When Cd2Au3Si (#166) is calculated with DFT-PBEsol, the density of states within about 0.2 eV of the Fermi level is 0.333 states/eV per atom.
We ran DFT (r2SCAN) on AgAuCuSbTe4 (#16) (in the AgAuCuVTe4 lattice) and found that its density of states within about 0.2 eV of the Fermi level is 0.788 states/eV per atom.
We ran DFT (LDA) on Ga3Al2N4As (#160) (remark: doubtful) and found that its density of states within about 0.2 eV of the Fermi level is 0.139 states/eV per atom.
When NbNi2 (#63) (-0.8% equibiaxial strain in (001)) is calculated with LAK, the density of states within about 0.2 eV of the Fermi level is 0.468 states/eV per atom.
When Cu3Ir4Ge2 (#164) is calculated with DFT (LDA), the density of states within about 0.2 eV of the Fermi level is 0.531 states/eV per atom.
When InBPAs (#25) is calculated with DFT (r2SCAN), the density of states within about 0.2 eV of the Fermi level is 0.195 states/eV per atom.
We ran hybrid DFT (HSE06) on WIr (#129) and found that its density of states within about 0.2 eV of the Fermi level is 0.537 states/eV per atom.
We ran WC on CaPtSiGe2 (#107) (+2.4% equibiaxial strain in (110)) and found that its density of states within about 0.2 eV of the Fermi level is 0.330 states/eV per atom.
We ran MS-B86bl on LaYPt2 (#38) (+0.8% equibiaxial strain in (001)) and found that its density of states within about 0.2 eV of the Fermi level is 0.657 states/eV per atom, its mean Fermi velocity is 4.743 10⁵ m/s, its energy relative to the unstrained cell is 1.096 meV/atom and its mean in-plane stress, positive in tension is 0.962 GPa.
We ran BEEF-vdW on AuCu3 (#139) and found that its density of states within about 0.2 eV of the Fermi level is 0.296 states/eV per atom and its mean Fermi velocity is 10.58 10⁵ m/s.
We ran DFT (LDA) on Ga2Al2N3As (#156) and found that its density of states within about 0.2 eV of the Fermi level is 0.137 states/eV per atom.
We ran hybrid DFT (HSE06) on Ca3GaO (#221) and found that its density of states within about 0.2 eV of the Fermi level is 0.375 states/eV per atom.
When L12 CrNi3 (Pm-3m) (+1% uniaxial strain along [001]) is calculated with MS-PBEl, the density of states within about 0.2 eV of the Fermi level is 0.963 states/eV per atom, the mean Fermi velocity is 2.099 10⁵ m/s, the spin polarisation near the Fermi level is 74.81 %, the largest spin moment on one atom is 2.604 μB, the energy relative to the unstrained cell is 0.479 meV/atom and the uniaxial stress, positive in tension is 2.152 GPa.
When WCu4 (#139) is calculated with r2SCAN+SOC, the density of states within about 0.2 eV of the Fermi level is 0.394 states/eV per atom.
We ran BEEF-vdW on MgScPt (#63) (-1.5% equibiaxial strain in (001)) and found that its density of states within about 0.2 eV of the Fermi level is 0.672 states/eV per atom, its energy relative to the unstrained cell is 4.525 meV/atom and its mean in-plane stress, positive in tension is -2.498 GPa.
When C15 NbCo2 (#227) (+1% axial strain in the [111] direction) is calculated with hybrid DFT (HSE06), the density of states within about 0.2 eV of the Fermi level is 0.907 states/eV per atom, the energy relative to the unstrained cell is 0.980 meV/atom and the uniaxial stress, positive in tension is 2.743 GPa.